Computed values

rev-vdW-DF2 gives the reaction Ir(MeCp)(cod)* + O* → Ir(cyclo[CCH2CH2CHCHCH2CH2CH])(MeCp)* + OH* on Ir(100) (cod: 1,5-cyclooctadiene) (remark: this method missed its lab check; a lower path, on which other bonds change too, may exist) a barrier height from the separately adsorbed reactants of 0.68 eV.
optB88-vdW//rev-vdW-DF2 gives the reaction cyclo[C(CHCHO)CHCHCHCH]* + O* → cyclo[C(CHCO)CHCHCHCH]* + OH* on Rh(100) (remark: the same calculation in rev-vdW-DF2 missed its lab check) a barrier height from the separately adsorbed reactants of 1.11 eV.